Computed values

Q: What does PBEsol give for tetragonal SnZnAgCuSe$_4$ (I$\bar{4}$)?
A: The V/N is 24 Å³ per atom.

Task: estimate the r2SCAN result for monoclinic Pb$_2$SrTl$_2$Se$_4$ (C2/m) (with the lattice vectors of Cs$_2$SrPb$_2$Se$_4$) (remark: without LO-TO splitting).
Answer: highest optical phonon frequency at Γ 165 1/cm

Task: estimate the PBEsol result for tetragonal GaB$_2$As$_2$Sb (I$\bar{4}$m2).
Answer: heat of formation 0.1 eV atom⁻¹

Q: What does r2SCAN give for tetragonal GaHfCo$_2$ (P4/mmm) ((001) biaxial strain, ε = -1.5%)?
A: The lowest q = 0 optical phonon frequency ν$_{opt}$ (minus sign if imaginary) is 111.0 1/cm.

Task: estimate the LDA result for LuWN3 (Ama2).
Answer: computed band-gap energy 1.4 eV

Task: estimate the r2SCAN+SOC result for tetragonal Al$_2$ZnZr (P4/mmm).
Answer: heat of formation -0.5 eV atom⁻¹

Q: What does r2SCAN+SOC give for orthorhombic Cu$_2$GeTe$_3$ (copper germanium telluride) (Imm2) (uniaxial [001] strain of -2.25%, laterally clamped)?
A: The near-Fermi-level density of states (DOS, window half-width ≈ 0.2 eV) is 0.141 states/eV per atom, the strain energy is 3.199 meV/atom and the σ (uniaxial, tension positive) is -1.714 GPa.

Q: What does TPSS give for Ag2SnSTeSe (#9) (remark: doubtful: it includes the strain energy of another functional's geometry)?
A: The ΔH$_{mix}$ relative to Ag$_2$SnSSe$_2$ (Cmc21) and Ag$_2$SnSTe$_2$ (Cmc21) is 1.479 meV/atom.